Simulation summary

- Hf2V2CN3 (C2/m), (010) surface, 7.7 Å film: DFT (LDA) (remark: doubtful: it includes the strain energy of another functional's geometry) surface energy γ 3.21 J/m^2
- tetragonal Ni2B (I4/mcm, #140), (101) surface plane, 8.0 Å film: SevenNet-0 (machine-learned potential) surface energy γ 1.96 J/m^2
- wurtzite ZnTe, (11-20) surface plane, 8.6 Å film: DFT (LDA) (remark: doubtful: it includes the strain energy of another functional's geometry) surface energy γ 0.45 J/m^2 [experiment: ZnTe (F-43m): surface energy 0.56 J/m² ((110) face, fracture energy, fracture experiments)]
- LiNbO3-type ZnTiO3 (R3c, #161), (11-20) surface plane, 7.7 Å film: PET-OMat-S (machine-learned potential) surface energy γ 0.95 J/m^2
- orthorhombic Bi2Se3 (Pnma, #62), (001) surface plane, 11.4 Å film: PET-MAD-S 1.6 (machine-learned potential) surface energy γ 0.25 J/m^2
- delta′-Ti2N (I41/amd, #141), (001) surface plane, 8.8 Å film: DFT (PBE) (remark: doubtful: it includes the strain energy of another functional's geometry) surface energy γ 1.85 J/m^2
- breithauptite (NiSb) (P63/mmc), (11-20) surface, 7.8 Å film: PET-OMat-S (machine-learned potential) surface energy γ 0.94 J/m^2
- rhombohedral Ti2CN (R-3m, #166), (11-20) surface plane, 8.9 Å film: DFT (PBEsol) (remark: doubtful: it includes the strain energy of another functional's geometry) surface energy γ 3.66 J/m^2
- w-InN, (10-10) surface plane, 15.5 Å film: rSCAN (remark: doubtful: it includes the strain energy of another functional's geometry) surface energy γ 1.39 J/m^2
- orthorhombic SrSnS3 (Pnma, #62), (010) surface plane, 5.8 Å film: DFT (LDA) (remark: doubtful: it includes the strain energy of another functional's geometry) surface energy γ 0.79 J/m^2
- InAs (Pa-3), (001) surface, 7.4 Å film: DFT (r2SCAN) (remark: doubtful: the cells may differ in a second way, such as a distortion that only some of them made, so their differences needn't come from the stated change) surface energy γ 0.29 J/m^2 [experiment: InAs (F-43m): surface energy 0.43 J/m² (single crystal, (110) face, indentation)]
- hexagonal ordered Hf0.5Zr0.5N (P-6m2, #187), (11-20) surface plane, 6.3 Å film: DFT (PBEsol) surface energy γ 2.78 J/m^2